Calculations on W₄Mo in I4/mmm with DFT (PBE) yield a volumetric mass density of 17.16 g/cm3, an avg. NN distance r_NN of 2.753 angstrom, a lattice constant a of 3.181 angstrom, a cell length c of 15.90 angstrom and an average Mo-site bond length (14 nearest neighbors) of 2.935 angstrom.
With PBE+D3(BJ), we obtain for Hg2PI in P3m1 a volumetric mass density of 7.288 g/cm3, an avg. NN distance r_NN of 2.617 angstrom, a lattice constant a of 4.371 angstrom, a cell length c of 7.699 angstrom and a first-shell ⟨d⟩ at the Hg site of 2.508 angstrom.
With DFT (PBE), we obtain for ZrHf2Nb2N5 in R3m a volumetric mass density of 10.26 g/cm3, an avg. NN distance r_NN of 2.236 angstrom, a lattice constant a of 3.180 angstrom, a cell length c of 39.02 angstrom and an average Hf-site bond length (6 nearest neighbors) of 2.251 angstrom.
With PBE+D3(BJ), we obtain for CuGaI₄ in P2/m a volumetric mass density of 5.858 g/cm3, an avg. NN distance r_NN of 2.808 angstrom, a lattice constant a of 6.604 angstrom, a cell length b of 3.988 angstrom, a cell length c of 6.899 angstrom and a β (conventional cell) of 90.98 degrees.
Calculations on A15 Nb₃Ge ((110) plane strained biaxially by +2%) with r2SCAN meta-GGA yield a volumetric mass density of 8.419 g/cm3, an avg. NN distance r_NN of 2.624 angstrom, a smallest first-neighbour distance of niobium of 2.511 angstrom, a distance from Nb to its farthest first-shell neighbor of 3.226 angstrom and an out-of-plane strain normal to (110) of -2.112 %. When unstrained Nb3Ge (β-W type, Pm-3n) is measured, the density is 8.47 g/cm³ (X-ray density).
With DFT (PBE), we obtain for SiC in P63/mmc a volumetric mass density of 3.901 g/cm3, an avg. NN distance r_NN of 2.044 angstrom, a lattice constant a of 2.877 angstrom, a cell length c of 4.762 angstrom and a min. NN distance for Si of 2.044 angstrom. In experiments on SiC (α, P63mc), the density is 3.18 g/cm³ (single crystal, whisker).
With DFT (PBE), we obtain for BiRuTi2O6 in R3 a volumetric mass density of 7.091 g/cm3, an avg. NN distance r_NN of 2.030 angstrom, a lattice constant a of 5.511 angstrom, a cell length c of 13.40 angstrom and a first-shell ⟨d⟩ at the Ti site of 2.006 angstrom.
Calculations on Al₂Re in P3̄m1 with DFT (PBEsol) yield a volumetric mass density of 9.307 g/cm3, an avg. NN distance r_NN of 2.632 angstrom, a lattice constant a of 4.306 angstrom, a cell length c of 2.669 angstrom and an average Re-site bond length (14 nearest neighbors) of 2.820 angstrom.